{"formula": "amorphous In-Ga-Zn-O (In:Ga:Zn = 3:1:1)", "case": "O atom (bonded to 3 In; 2.87 Å from the defect) at an O vacancy holding two H (charge 0; as two H on metals; the missing O was bonded to 1 In and 2 Ga; nearest metals Ga at 2.0 Å, Ga at 2.2 Å, In at 2.7 Å, In at 3.4 Å and In at 3.6 Å)", "xc": "r2SCAN meta-GGA", "remark": "such values missed their lab check; a learned potential made the glass", "oxygen-17 quadrupolar coupling C_Q [MHz]": 3.56, "η (EFG)": 0.74}
{"formula": "ZrC", "sg": "Fm-3m", "case": "Mn migration by the vacancy mechanism, on Zr's site, paired with a vacancy of Zr", "xc": "r2SCAN meta-GGA", "remark": "this method missed its lab check; a lower path may be missing", "Q at fixed vacancy concentration [eV]": 3.72}
{"formula": "Ni₂Al₃", "sg": "P3̄m1, no. 164", "case": "Cl interstitial (Clᵢ), lowest-energy site, Cl coordinated by 4 Al, host Ni atoms relaxed off their lattice sites", "xc": "r2SCAN meta-GGA", "lowest of the three local vibrational mode energies of Cl (host atoms fixed) [meV]": 15, "Cl vibrational energy ħω (middle of three modes, frozen host lattice) [meV]": 30, "highest vibrational mode energy ħω of Cl (host atoms fixed) [meV]": 39}
{"formula": "P42/nmc-phase ZrO₂ whose cation sites are 12.5% Tb and whose O sites are 3.12% vacant, the vacancies compensating the dopant", "case": "zero stress, one Zr₂₈Tb₄O₆₂ special quasirandom structure (SQS)", "xc": "r²SCAN+rVV10", "density (ρ) [g/cm3]": 6.377, "effective IR-active phonon frequency [cm^-1]": 239}